{"formula": "substitutional Ti on the Al site at the Σ7(321)[-111] symmetric tilt grain boundary in CsCl-type NiAl", "case": "1.09 solute atoms per nm²", "xc": "r2SCAN", "remark": "not checked against measurements", "segregation energy from the same sort of site in bulk NiAl (negative if bound) (most stable site) [eV]": -0.35}